Relaxed structures from a DFT study of interstitial O at the coherent twin boundary on (111) in Ge (Fd-3m)

They can include metastable forms, forms that only their symmetry keeps from distorting, and reference structures, such as a clean host or a free molecule. Many lattices were held, and may come from another functional. Learned potentials proposed many of the starting structures, and made any amorphous part.

A periodic cell with the fault and a point defect at one site (240 Ge and 1 O atoms), relaxed in r2SCAN:
241
Lattice="12.0491 -6.9566 0 0 13.9131 0 0 0 32.8123" pbc="T T T"
Ge 3.997 -0.072 2.257
Ge 6.069 3.533 2.297
Ge 8.017 0.011 2.443
Ge 12.038 0.009 2.448
Ge 1.961 3.508 2.419
Ge 4.009 6.973 2.442
Ge 8.023 6.967 2.443
Ge 12.037 6.96 2.441
Ge 1.999 10.449 2.445
Ge 10.032 -3.467 2.452
Ge 6.013 -3.447 2.457
Ge 10.011 3.479 2.459
Ge 4.043 2.292 2.808
Ge 2.01 -1.135 3.246
Ge 6.013 5.802 3.249
Ge 8.02 -4.624 3.26
Ge 12.036 -4.638 3.273
Ge 5.994 -1.114 3.263
Ge 10.028 -1.146 3.271
Ge 7.986 2.326 3.27
Ge 12.036 2.331 3.26
Ge 2.004 5.815 3.269
Ge 10.028 5.804 3.267
Ge 4.009 9.292 3.266
O 4.498 1.874 4.487
Ge 8.022 -4.626 5.72
Ge 12.038 -4.625 5.735
Ge 2.021 -1.137 5.718
Ge 6.001 -1.115 5.739
Ge 10.026 -1.145 5.731
Ge 7.993 2.325 5.744
Ge 12.041 2.332 5.72
Ge 1.994 5.807 5.73
Ge 6.026 5.794 5.717
Ge 10.036 5.807 5.726
Ge 4.009 9.286 5.725
Ge 4.052 2.292 6.166
Ge 10.03 -5.786 6.549
Ge 8.01 -2.304 6.539
Ge 10.026 1.181 6.542
Ge 2 8.129 6.547
Ge 6.019 8.118 6.537
Ge 0.007 11.611 6.534
Ge 4.017 -2.308 6.559
Ge 12.036 -2.306 6.556
Ge 1.951 1.149 6.634
Ge 8.032 4.642 6.559
Ge 4.009 4.695 6.597
Ge 6.098 1.126 6.767
Ge 10.045 -5.798 9.032
Ge 4.02 -2.312 9.043
Ge 8.037 -2.323 9.026
Ge 10.05 1.162 9.029
Ge 0.004 4.639 9.038
Ge 8.034 4.637 9.042
Ge 2.015 8.117 9.03
Ge 6.029 8.116 9.023
Ge 0.006 11.594 9.021
Ge 1.992 1.146 9.097
Ge 4.023 4.651 9.071
Ge 6.087 1.127 9.195
Ge 0.007 9.276 9.85
Ge 8.036 -4.641 9.85
Ge 12.039 -4.631 9.881
Ge 6.037 -1.202 9.916
Ge 10.042 -1.158 9.852
Ge 4.029 2.311 9.88
Ge 8.077 2.333 9.917
Ge 2.006 5.802 9.871
Ge 6.034 5.805 9.873
Ge 10.047 5.795 9.853
Ge 4.023 9.276 9.853
Ge 2.006 12.737 9.882
Ge 8.037 -4.639 12.309
Ge 12.045 -4.632 12.33
Ge 10.044 -1.158 12.31
Ge 4.018 2.322 12.331
Ge 2.008 5.801 12.323
Ge 6.034 5.801 12.324
Ge 10.05 5.798 12.312
Ge 0.007 9.278 12.309
Ge 4.023 9.273 12.312
Ge 2.012 12.745 12.331
Ge 6.031 -1.183 12.356
Ge 8.059 2.33 12.357
Ge 10.037 -3.474 13.136
Ge 0.004 0.001 13.135
Ge 4.02 -0.003 13.139
Ge 8.04 -0.002 13.141
Ge 2.008 3.481 13.14
Ge 6.032 3.481 13.139
Ge -0.001 6.96 13.131
Ge 4.02 6.956 13.132
Ge 8.043 6.958 13.133
Ge 2.014 10.427 13.137
Ge 10.063 3.487 13.153
Ge 6.03 10.415 13.153
Ge 10.041 -3.477 15.591
Ge 0.005 0 15.591
Ge 4.021 -0.002 15.594
Ge 8.04 -0.002 15.595
Ge 2.011 3.48 15.594
Ge 6.031 3.48 15.593
Ge 10.056 3.483 15.603
Ge 0.003 6.958 15.587
Ge 4.021 6.956 15.589
Ge 8.041 6.957 15.589
Ge 2.014 10.43 15.592
Ge 6.03 10.423 15.603
Ge 10.046 -5.796 16.406
Ge 4.021 -2.323 16.406
Ge 8.035 -2.321 16.411
Ge 2.012 1.159 16.407
Ge 6.03 1.159 16.406
Ge 10.046 1.16 16.409
Ge 0.001 4.639 16.403
Ge 4.02 4.637 16.407
Ge 8.04 4.638 16.405
Ge 2.012 8.112 16.406
Ge 6.03 8.107 16.413
Ge 0.012 11.597 16.414
Ge 10.045 -5.797 18.86
Ge 4.02 -2.321 18.86
Ge 8.035 -2.32 18.864
Ge 2.011 1.159 18.861
Ge 6.028 1.159 18.861
Ge 10.045 1.159 18.863
Ge 0.001 4.638 18.857
Ge 4.019 4.637 18.861
Ge 8.038 4.637 18.859
Ge 2.011 8.113 18.86
Ge 6.028 8.11 18.865
Ge 0.008 11.595 18.866
Ge 8.035 -4.64 19.675
Ge 2.015 -1.16 19.677
Ge 6.026 -1.161 19.676
Ge 10.043 -1.161 19.675
Ge 0.002 2.32 19.673
Ge 4.019 2.317 19.675
Ge 8.036 2.318 19.675
Ge 2.008 5.794 19.673
Ge 6.029 5.792 19.677
Ge 10.044 5.797 19.675
Ge 0.004 9.274 19.675
Ge 4.019 9.272 19.674
Ge 8.035 -4.639 22.126
Ge 2.014 -1.16 22.128
Ge 6.026 -1.16 22.128
Ge 10.044 -1.16 22.126
Ge 0.002 2.321 22.125
Ge 4.019 2.318 22.128
Ge 8.036 2.319 22.127
Ge 2.008 5.795 22.125
Ge 6.029 5.793 22.127
Ge 10.044 5.798 22.126
Ge 0.003 9.274 22.126
Ge 4.018 9.273 22.126
Ge 10.041 -3.479 22.945
Ge 0.004 0.001 22.939
Ge 4.019 -0.001 22.949
Ge 8.034 -0.001 22.942
Ge 2.009 3.477 22.946
Ge 6.026 3.476 22.948
Ge 10.044 3.478 22.943
Ge 0 6.956 22.946
Ge 4.017 6.951 22.937
Ge 8.034 6.956 22.946
Ge 2.009 10.433 22.946
Ge 6.026 10.432 22.943
Ge 10.039 -3.478 25.421
Ge 0.006 0.003 25.411
Ge 4.018 -0.002 25.425
Ge 8.034 -0.001 25.416
Ge 12.048 0 25.422
Ge 2.007 3.478 25.422
Ge 6.027 3.477 25.424
Ge 10.045 3.479 25.418
Ge 4.016 6.946 25.409
Ge 8.035 6.956 25.422
Ge 2.009 10.431 25.421
Ge 6.025 10.43 25.418
Ge 8.034 -4.638 26.244
Ge 12.047 -4.637 26.236
Ge 6.029 -1.163 26.235
Ge 10.04 -1.158 26.241
Ge 4.017 2.319 26.241
Ge 8.039 2.318 26.234
Ge 2.007 5.798 26.238
Ge 6.026 5.798 26.24
Ge 10.052 5.802 26.228
Ge 0.001 9.275 26.244
Ge 4.018 9.261 26.224
Ge 2.008 12.752 26.239
Ge 8.032 -4.638 28.698
Ge 12.043 -4.635 28.688
Ge 6.027 -1.167 28.685
Ge 10.035 -1.157 28.694
Ge 4.015 2.319 28.693
Ge 8.04 2.319 28.684
Ge 2.003 5.798 28.69
Ge 6.026 5.798 28.693
Ge 10.057 5.807 28.676
Ge -0.001 9.275 28.698
Ge 4.015 9.25 28.67
Ge 2.006 12.749 28.692
Ge 10.041 -5.795 29.515
Ge 8.033 -2.32 29.518
Ge 12.043 -2.316 29.503
Ge 2.001 1.161 29.498
Ge 6.032 1.157 29.49
Ge 10.042 1.16 29.517
Ge 4.012 4.642 29.502
Ge 8.054 4.648 29.473
Ge 2.006 8.114 29.515
Ge 6.025 8.115 29.516
Ge 0 11.594 29.517
Ge 4.018 11.564 29.463
Ge 6.03 1.156 31.939
Ge 8.073 4.658 31.915
Ge 4.018 11.537 31.902
Ge 10.039 -5.792 31.976
Ge 8.032 -2.317 31.978
Ge 12.041 -2.315 31.958
Ge 1.999 1.156 31.951
Ge 10.039 1.16 31.977
Ge 4.015 4.646 31.956
Ge 12.047 4.636 31.979
Ge 2.003 8.115 31.976
Ge 6.026 8.117 31.978
Ge 4.014 -0.064 32.653
Ge 6.069 3.507 32.683
Ge 12.046 -6.955 32.792
Ge 6.025 -3.477 32.8
Ge 10.042 -3.474 32.8
Ge 8.029 0.004 32.793
Ge 12.046 -0.002 32.797
Ge 1.999 3.484 32.77
Ge 10.039 3.478 32.803
Ge 4.015 6.96 32.793
Ge 8.035 6.957 32.791
Ge 2.008 10.435 32.792

A periodic cell with the fault and a point defect at one site (240 Ge and 1 O atoms), relaxed in r2SCAN:
241
Lattice="12.0491 -6.9566 0 0 13.9131 0 0 0 32.8123" pbc="T T T"
Ge 9.985 -3.357 0.007
Ge 7.95 -0.049 0
Ge 12.001 -6.548 0.159
Ge 6.028 3.497 2.447
Ge 10.057 3.484 2.412
Ge 0.002 6.966 2.449
Ge 8.042 6.973 2.446
Ge 1.996 10.458 2.448
Ge 6.024 -3.465 2.451
Ge 10.031 -3.436 2.467
Ge 4.022 0.016 2.455
Ge 8.025 0.024 2.457
Ge 2.016 3.506 2.461
Ge 4.02 6.98 2.452
Ge 0.016 0.139 2.571
Ge 10.064 5.821 3.232
Ge 8.034 -4.621 3.27
Ge 2.007 -1.126 3.266
Ge 6.027 -1.145 3.274
Ge 10.035 -1.125 3.282
Ge 4.022 2.338 3.27
Ge 8.043 2.35 3.264
Ge 2.017 5.823 3.272
Ge 6.031 5.818 3.265
Ge -0.001 9.285 3.265
Ge 4.012 9.304 3.27
Ge 0.001 2.428 3.362
Ge 8.034 -4.621 5.726
Ge 2.008 -1.141 5.723
Ge 6.024 -1.146 5.729
Ge 10.039 -1.131 5.737
Ge 4.018 2.336 5.726
Ge 8.031 2.34 5.721
Ge 2.01 5.817 5.73
Ge 6.026 5.815 5.722
Ge 10.044 5.807 5.697
Ge 0.001 9.292 5.723
Ge 4.016 9.295 5.726
Ge 12.046 -4.577 5.792
Ge 10.041 -5.787 6.544
Ge 6.027 1.176 6.545
Ge 4.02 4.656 6.547
Ge 8.037 4.659 6.541
Ge 2.011 8.135 6.548
Ge 6.025 8.134 6.545
Ge 0 11.612 6.541
Ge 4.016 -2.3 6.551
Ge 8.035 -2.302 6.55
Ge 2.009 1.181 6.551
Ge 10.039 1.186 6.552
Ge 0 4.69 6.588
Ge 10.04 -5.786 9.023
Ge 4.018 -2.304 9.028
Ge 8.035 -2.305 9.029
Ge 2.012 1.175 9.028
Ge 6.027 1.174 9.024
Ge 10.041 1.178 9.029
Ge 4.018 4.652 9.026
Ge 8.035 4.654 9.021
Ge 2.01 8.132 9.027
Ge 6.025 8.131 9.024
Ge 0.001 11.609 9.021
Ge 0.001 4.668 9.055
Ge 8.033 -4.626 9.847
Ge 2.007 -1.146 9.847
Ge 6.026 -1.146 9.848
Ge -0.001 2.334 9.845
Ge 4.019 2.332 9.848
Ge 8.032 2.336 9.847
Ge 6.026 5.811 9.846
Ge 10.042 5.809 9.847
Ge 0.001 9.291 9.848
Ge 4.017 9.29 9.848
Ge 10.035 -1.139 9.859
Ge 2.015 5.816 9.858
Ge 8.034 -4.629 12.302
Ge 2.009 -1.151 12.302
Ge 6.026 -1.15 12.303
Ge 10.039 -1.147 12.311
Ge 0.001 2.328 12.301
Ge 4.019 2.328 12.303
Ge 8.034 2.329 12.302
Ge 2.014 5.809 12.31
Ge 6.027 5.807 12.302
Ge 10.043 5.805 12.302
Ge 0.002 9.285 12.303
Ge 4.018 9.285 12.303
Ge 6.026 -3.47 13.119
Ge 10.041 -3.47 13.119
Ge 0.001 0.008 13.119
Ge 4.017 0.008 13.119
Ge 8.031 0.011 13.124
Ge 2.009 3.486 13.119
Ge 6.026 3.487 13.12
Ge 10.042 3.486 13.12
Ge 0.001 6.966 13.121
Ge 4.021 6.966 13.124
Ge 8.034 6.964 13.119
Ge 2.009 10.443 13.12
Ge 6.025 -3.477 15.576
Ge 10.042 -3.477 15.576
Ge 0.001 0.001 15.577
Ge 4.018 0.001 15.577
Ge 8.032 0.003 15.58
Ge 2.009 3.479 15.576
Ge 6.026 3.48 15.577
Ge 10.042 3.48 15.577
Ge 0.001 6.959 15.578
Ge 4.019 6.959 15.58
Ge 8.034 6.958 15.577
Ge 2.009 10.437 15.577
Ge 10.041 -5.797 16.395
Ge 4.017 -2.319 16.394
Ge 8.032 -2.319 16.393
Ge 2.009 1.159 16.394
Ge 6.024 1.16 16.396
Ge 10.041 1.16 16.396
Ge 0.001 4.638 16.393
Ge 4.017 4.638 16.393
Ge 8.033 4.638 16.395
Ge 2.009 8.117 16.396
Ge 6.026 8.117 16.396
Ge 0 11.594 16.395
Ge 8.032 -2.326 18.85
Ge 2.009 1.153 18.852
Ge 6.025 1.154 18.853
Ge 10.041 1.153 18.853
Ge 0.001 4.631 18.851
Ge 4.018 4.631 18.85
Ge 8.034 4.632 18.853
Ge 2.008 8.111 18.853
Ge 6.025 8.11 18.853
Ge 10.041 8.11 18.852
Ge 0 11.588 18.852
Ge 4.017 11.588 18.852
Ge 6.024 -1.167 19.669
Ge 10.039 -1.168 19.665
Ge 0 2.311 19.668
Ge 4.016 2.312 19.669
Ge 8.033 2.312 19.67
Ge 2.01 5.789 19.666
Ge 6.025 5.79 19.67
Ge 10.041 5.79 19.67
Ge -0.001 9.269 19.671
Ge 4.016 9.268 19.67
Ge 8.032 9.267 19.669
Ge 2.007 12.746 19.67
Ge 6.025 -1.172 22.124
Ge 10.038 -1.175 22.119
Ge 0.001 2.305 22.123
Ge 4.017 2.307 22.123
Ge 8.034 2.308 22.126
Ge 2.012 5.783 22.119
Ge 6.025 5.784 22.125
Ge 10.041 5.785 22.125
Ge -0.001 9.263 22.127
Ge 4.017 9.263 22.125
Ge 8.032 9.261 22.124
Ge 2.008 12.741 22.125
Ge 10.04 -3.495 22.942
Ge 4.016 -0.013 22.943
Ge 8.033 -0.013 22.944
Ge 2.008 3.464 22.944
Ge 6.024 3.464 22.946
Ge -0.001 6.936 22.933
Ge 4.016 6.943 22.946
Ge 8.032 6.942 22.949
Ge 2.008 10.42 22.947
Ge 6.024 10.422 22.947
Ge -0.001 13.899 22.948
Ge 10.04 3.467 22.951
Ge 10.038 -3.506 25.419
Ge 4.016 -0.02 25.42
Ge 8.033 -0.02 25.422
Ge 12.047 -0.038 25.405
Ge 2.009 3.458 25.422
Ge 6.024 3.457 25.425
Ge 10.04 3.464 25.431
Ge 4.017 6.936 25.425
Ge 8.032 6.935 25.428
Ge 2.007 10.411 25.426
Ge 6.024 10.416 25.425
Ge -0.001 13.894 25.428
Ge 6.024 -1.177 26.243
Ge 10.039 -1.19 26.236
Ge 0.002 2.301 26.245
Ge 4.017 2.298 26.244
Ge 8.034 2.298 26.247
Ge 12.046 2.275 26.218
Ge 2.009 5.775 26.243
Ge 6.024 5.775 26.25
Ge 4.018 9.255 26.247
Ge 8.031 9.254 26.248
Ge 2.01 12.734 26.244
Ge 10.042 5.786 26.264
Ge 6.023 -1.179 28.698
Ge 10.035 -1.197 28.689
Ge -0.001 2.305 28.7
Ge 4.015 2.294 28.699
Ge 8.031 2.294 28.702
Ge 12.046 2.254 28.662
Ge 2.01 5.77 28.7
Ge 6.024 5.771 28.706
Ge 10.041 5.782 28.725
Ge 4.019 9.25 28.704
Ge 8.031 9.247 28.704
Ge 2.013 12.726 28.699
Ge 0.006 11.527 29.45
Ge 10.049 -5.8 29.541
Ge 8.024 -2.344 29.519
Ge 2.003 1.137 29.512
Ge 6.022 1.14 29.522
Ge 10.031 1.112 29.508
Ge 0 4.621 29.523
Ge 4.015 4.612 29.523
Ge 8.034 4.613 29.525
Ge 2.012 8.087 29.516
Ge 6.025 8.089 29.527
Ge 4.021 11.57 29.518
Ge 11.992 4.199 31.858
Ge 9.982 -5.628 31.994
Ge 7.956 -2.318 31.977
Ge 9.973 0.984 31.963
Ge 2.042 1.162 31.968
Ge 6.006 1.173 31.98
Ge 0.006 4.629 31.983
Ge 4.02 4.623 31.984
Ge 8.068 4.613 31.98
Ge 2.029 8.071 31.978
Ge 6.036 8.069 31.986
Ge 4.021 11.577 31.976
O 11.438 5.692 32.669
Ge 4.023 -0.016 32.809
Ge 9.96 3.25 32.773
Ge 2.017 3.473 32.808
Ge 6.034 3.49 32.8
Ge 0.007 6.934 32.802
Ge 4.026 6.923 32.805
Ge 8.077 6.948 32.802
Ge 2.05 10.375 32.803
Ge 6.005 10.386 32.805
